- ordered CuIn₀.₅Al₀.₅O₂ in No. 164, neutral Al on the In site, 32-atom supercell: PBEsol average outward displacement of the defect's nearest neighbors -0.194 Å, maximum host-atom displacement Δr_max 0.195 Å
- In8PAs7 in I-42m, neutral In vacancy (next to 3 As and 1 P), 32-atom cell: PBEsol average outward displacement of the defect's nearest neighbors -0.320 Å, maximum host-atom displacement Δr_max 0.408 Å
- BiLi₆RbO₆ in No. 166, neutral Li vacancy, 28-atom supercell: PBE average outward displacement of the defect's nearest neighbors 0.126 Å, maximum host-atom displacement Δr_max 0.183 Å
- Ga₃Ru in No. 136, neutral Ga vacancy (2-fold site), 32-atom supercell: LDA average outward displacement of the defect's nearest neighbors 0.064 Å, maximum host-atom displacement Δr_max 0.117 Å
- Ga4As3P in P-43m, neutral As-on-P antisite, 32-atom cell: PBEsol average outward displacement of the defect's nearest neighbors 0.069 Å, maximum host-atom displacement Δr_max 0.069 Å
- tetrapalladium sulfide (Pd₄S) in No. 114, neutral Pd on the S site, 40-atom supercell: PBEsol average outward displacement of the defect's nearest neighbors 0.163 Å, maximum host-atom displacement Δr_max 0.194 Å
- delta-molybdenum mononitride in No. 186, neutral N vacancy (site 2 of 2), 32-atom supercell: PBEsol average outward displacement of the defect's nearest neighbors 0.030 Å, maximum host-atom displacement Δr_max 0.103 Å
- ScLiS₂ in No. 156, neutral Li vacancy (3-fold site), 36-atom supercell: PBE+D3(BJ) average outward displacement of the defect's nearest neighbors -0.121 Å, maximum host-atom displacement Δr_max 0.133 Å